Calculated properties

Formula, System, Method, Remark, Trap level Et(0/-1) above EV of monoclinic ZrO2 [eV]
interstitial H near the interface of monoclinic ZrO2(001) on amorphous SiO2, "0.9 Å into the amorphous SiO2 from interface 1, bonded to 1 O at charge +1, bonded to 1 Si at charge -1", TASK, "one site in one model; a metastable level in HSE06; includes a wider rearrangement of the stack; the H stays a proton, with its electrons on the stack's own atoms; the same calculation in HSE06 missed its lab check", 1.93